1. β-Si3N4 [P63/m], Pt interstitial defect (Pt_i), charge -1, spin 1/2, about C3h symmetry, nucleus: Pt with 9 N at 2.55 to 2.93 Å and 3 Si at 2.58 Å, part of the defect and with the most spin: DD-PBE0 on HSE06 geometries (remark: transition-metal guests' couplings missed their lab check; this charge is never the stable one; the orbital term is left out, and may be large) axial hyperfine parameter b for platinum-195 (defined by A∥ = a + 2b) 18.5 MHz
2. α-quartz SiO2 [P3221], interstitial Pt, charge +1, spin 1/2, about C2 symmetry, nucleus: Pt with 2 O at 2.05 Å, part of the defect and with the most spin: r²SCAN on HSE06 geometries (remark: transition-metal guests' couplings missed their lab check; the orbital term is left out, and may be large; in a test radical the isotropic part was over 25% off the all-electron value) axial hyperfine parameter b for platinum-195 (defined by A∥ = a + 2b) 277 MHz
3. wurtzite ZnO [P63mc], Pt on Zn's site, charge +2, spin 1, about C3v symmetry, nucleus: Pt with 5 O at 2.00 to 2.03 Å, part of the defect and with the most spin: PBEsol on HSE06 geometries (remark: transition-metal guests' couplings missed their lab check; the ground state is unsure; the orbital term is left out, and may be large) axial hyperfine parameter b for platinum-195 (defined by A∥ = a + 2b) -242 MHz
4. InGaZnO4 [P2/m], Pt on Ga's site, Ga and Zn ordered in rows, charge 0, spin 1/2, about Cs symmetry, nucleus: Pt with 5 O at 2.02 to 2.18 Å, part of the defect and with the most spin: r²SCAN on HSE06 geometries (remark: transition-metal guests' couplings missed their lab check; the orbital term is left out, and may be large; in a test radical the isotropic part was over 25% off the all-electron value) axial hyperfine parameter b for platinum-195 (defined by A∥ = a + 2b) 211 MHz
5. diamond cubic Si [Fd-3m], substitutional Pt dopant (Pt_Si), charge -1, spin 1/2, about C1 symmetry, nucleus: Pt with 4 Si at 2.31 to 2.34 Å, part of the defect and with the most spin: PBEsol on HSE06 geometries (remark: transition-metal guests' couplings missed their lab check; not the lowest state that a search found; the ground state is unsure; the orbital term is left out, and may be large) axial hyperfine parameter b for platinum-195 (defined by A∥ = a + 2b) 167 MHz
6. wurtzite GaN [P63mc], Pt on Ga's site, charge 0, spin 3/2, about C3v symmetry, nucleus: Pt with 4 N at 2.09 to 2.10 Å, part of the defect and with the most spin: r²SCAN on HSE06 geometries (remark: transition-metal guests' couplings missed their lab check; the orbital term is left out, and may be large; in a test radical the isotropic part was over 25% off the all-electron value) axial hyperfine parameter b for platinum-195 (defined by A∥ = a + 2b) 2.32 MHz